Calculated properties

r²SCAN run on hP12-WB2 [P63/mmc] finished: phonon cutoff frequency = 935 cm-1, first moment of the normalized phonon density of states = 480 cm-1, ΘD from the first moment of the phonon DOS = 921 K, widest phononic band gap = 184 cm-1, zero-point energy correction = 89.3 meV/atom, specific heat at constant volume at 298 K = 0.234 kJ/(kg K)
r²SCAN run on CuTaO3F [P-1], at 600 K finished: median phonon MFP for thermal transport = 17 nm, median heat-carrier speed = 2.7 km s⁻¹, median lifetime of heat-carrying phonons = 5.4 ps
r²SCAN run on anatase-type TaON finished: wavenumber of the highest-lying longitudinal polar phonon = 848 cm-1
r2SCAN + spin-orbit coupling run on cubic Sc2MgO4 [Fd-3m], hole transport finished: S at carrier concentration 1e+18 cm⁻³ and T = 900 K = 882 μV/K, S at carrier concentration 1e+19 cm⁻³ and T = 900 K = 684 μV/K, S at carrier concentration 1e+20 cm⁻³ and T = 900 K = 486 μV/K, S at carrier concentration 1e+21 cm⁻³ and T = 900 K = 289 μV/K
r2SCAN+rVV10 run on monoclinic Tl4SiS4 [Cc] finished: theoretical electronic band gap = 2.11 eV [expt.: Tl4SiS4 (phase not stated): band gap = 2.2 eV]
r²SCAN run on orthorhombic ZnCaSrP2 [Cmc21] (remark: signs depend on the cell's orientation) finished: EO coefficient r33 = 0.85 pm/V, EO coefficient r23 = -0.76 pm/V, EO coefficient r13 = -0.25 pm/V, EO coefficient r42 = -0.25 pm/V, EO coefficient r51 = 0.19 pm/V
r²SCAN run on CdI2-type HfS2, Hf 4f core electrons, reference: hafnium, in space group 194 finished: core-level-to-VBM binding energy difference = 15.42 eV, BE shift = 1.22 eV, core-level shift excluding final-state screening = 0.17 eV, final-state part of the XPS binding energy shift = 1.04 eV
HSE run on sphalerite-type CdTe, Te 3d5/2 core electrons finished: core-level-to-VBM binding energy difference = 568.84 eV